DFT results

Q: What does PET-OMat-S (machine-learned potential) give for VMg2O3 (space group #164) (remark: doubtful: it relaxed to a cell whose proportions differ from the given one's by over 8%)?
A: The Voigt–Reuss–Hill shear modulus is 98.85 GPa, the Young's modulus E in the Hill approximation is 242.3 GPa, the stiffness matrix element C11 is 281.6 GPa, the stiffness matrix element C12 is 81.33 GPa, the stiffness matrix element C13 is 83.48 GPa and the stiffness matrix element C33 is 264.2 GPa.

Q: What does PBEsol give for BiPd5Mn (space group #123) (moments aligned in the same direction)?
A: The magnetic moment per atom is 0.64 Bohr magnetons per atom.

Task: estimate the rev-vdW-DF2 result for Ti2SnPtS8 (space group P2/m) (-0.5% biaxial strain in the (001) plane).
Answer: atomic volume 19.9 Å^3/atom

Q: What does HSE06@PBE give for ZnCd5S3Se3 (space group #156) (-0.75% (10-10) biaxial strain)?
A: The theoretical smallest direct gap is 1.524 eV.

Q: What does PBEsol give for Li4NCl (space group R-3m) (+1.5% biaxial strain in the (10-10) plane) (remark: without LO-TO splitting)?
A: The highest optical phonon frequency at Γ is 600 cm⁻¹.

Q: What does HSE06 give for HoAgO2 (space group #166) (with the lattice vectors of NaHoO2)?
A: The maximum local spin moment is 3.949 Bohr magnetons.

Q: What does PET-OMat-S (machine-learned potential) give for SnCu5 (space group #65) (at a pressure of 12 GPa)?
A: The atomic volume is 12.5 Å^3/atom.

Q: What does PBEsol give for LuSF (space group #166) (strained +2.25% in shear between [0001] and [11-20])?
A: The εs is 15.0.

Task: estimate the HSE06 result for ZnO (space group R3m) (-3% biaxial strain in the (10-10) plane).
Answer: lattice parameter c 30.66 Å, D_calc 5.781 g/cm3, average nearest-neighbor distance ⟨dNN⟩ 1.967 Å, shortest Zn nearest-neighbour distance 1.966 Å, maximum distance from Zn to its first-shell neighbors 1.974 Å and out-of-plane strain normal to (10-10) 3.259 %
When unstrained ZnO (phase not stated) is measured, the density is 5606 kg/m³ (hexagonal).

Q: What does r2SCAN+D4 give for BiNaRb2 (space group #194)?
A: The hole eff. mass (directional harmonic avg.) is 0.664 m_0.

Task: estimate the PBEsol result for CrZn2O4 (space group #15) (with the lattice vectors of Zn2WO4).
Answer: magnetic moment per atom 0.29 Bohr magnetons per atom

Q: What does PBEsol+DMFT give for InRhFeHf (space group #216) (with the lattice vectors of HfFeRhAl)?
A: The largest long-lived d-shell local moment in the paramagnetic state is 0.159 Bohr magnetons, the largest instantaneous d-shell magnetic moment is 1.663 Bohr magnetons and the quasiparticle mass renormalization is 1.413.

Task: estimate the MACE-MPA-0 (machine-learned potential) result for Ti3Fe4Si (space group #229).
Answer: min. optical phonon freq. at Γ (imag. as negative) 194.8 cm⁻¹

Q: What does r2SCAN give for Y5Ge3 (space group #193) (at a pressure of 3 GPa)?
A: The DOS within ~0.4 eV of EF is 0.512 states/eV per atom.

Q: What does PBEsol give for ordered In0.75Ga0.25As0.5Sb0.5 (space group #42)?
A: The maximum distance from In to its first-shell neighbors is 2.784 Å.

Task: estimate the rMS-RPBEl result for Ru3IrZr2 (space group #166) (+1.5% (0001) biaxial strain, out-of-plane dimension fixed).
Answer: ΔE vs. the undeformed cell 11.86 meV per atom and avg. in-plane stress (+ = tension) 7.641 GPa

Task: estimate the SevenNet-l3i5 (machine-learned potential) result for In3Na (space group #221).
Answer: longitudinal sound speed in the polycrystalline material 2.219 km/s, vt (polycrystal) 0.757 km/s and θD from the mean sound velocity 86.07 K

Task: estimate the DD-RSH-CAM result for C4H4O2 (space group P21) (+3% biaxial strain in the (001) plane).
Answer: theoretical smallest direct gap 7.609 eV

Task: estimate the r2SCAN result for SnZnAg2S3Te (space group #8).
Answer: formation enthalpy -0.41 eV atom⁻¹

Task: estimate the SevenNet-l3i5 (machine-learned potential) result for SnCa3F2 (space group #63).
Answer: atomic volume 22.9 Å^3/atom

Q: What does LDA give for AuCsS2 (space group #63)?
A: The hole eff. mass (directional harmonic avg.) is 1.093 m_0.

Task: estimate the rSCAN result for Ta3P4 (space group #71) (remark: doubtful: it includes the strain energy of another functional's geometry).
Answer: formation enthalpy -0.71 eV atom⁻¹

Q: What does r2SCAN give for Cu6Ir (space group #12)?
A: The DOS within ~0.2 eV of EF is 0.503 states/eV per atom.

Q: What does SCAN give for C4H12Cl2PtS2 (space group P21/c) (at 1.5 GPa) (remark: doubtful)?
A: The effective mass of electrons is 1.51 m_0.

Task: estimate the revPBE0 result for Pb3MgS3Se (space group #160) (+4.5% (0001) biaxial strain).
Answer: strong optical absorption onset E_onset at 10 μm⁻¹ 2.905 eV, reflectivity at 589 nm 30.85 %, index of refraction n for 589 nm light 3.498, extinction coefficient at 589 nm 0.065, index of refraction n for 193 nm light 1.127 and extinction coefficient at 193 nm 2.056

Task: estimate the PBEsol result for CoMnTi6 (space group #139) (at a pressure of 1.5 GPa).
Answer: atomic volume 14.4 Å^3/atom

Q: What does rVV10 give for ReV2S6 (space group #8) (remark: without LO-TO splitting)?
A: The highest optical phonon frequency at Γ is 419 cm⁻¹.

Q: What does HSE06 give for Ca2Ta2O7 (calcium pyrotantalate) (space group #227) (ε_[110] = -1%, uniaxial)?
A: The theoretical electronic band gap is 3.76 eV.

Task: estimate the HSE06 result for CrAs (chromium arsenide) (space group #109) (with the lattice vectors of VAs) (remark: doubtful: the run may have ended in a false, metastable or unconverged electronic or spin state).
Answer: magnetic moment per atom 0.87 Bohr magnetons per atom
As measured, CrAs (zincblende, F-43m) has a saturation moment per atom of 1.5 μB (film, 300 K, epitaxial on GaAs(001), field in plane, SQUID magnetometry).

Task: estimate the HSE06 result for Zn2Ag2Sr3Sb4 (space group #164) (strained +2.25% in shear between [1-100] and [0001]).
Answer: theoretical electronic band gap 0.00 eV

Task: estimate the r2SCANh result for IrSbTe (space group #198).
Answer: theoretical electronic band gap 1.43 eV

Task: estimate the HSE06 result for CuGdF6 (space group #166).
Answer: theoretical electronic band gap 3.15 eV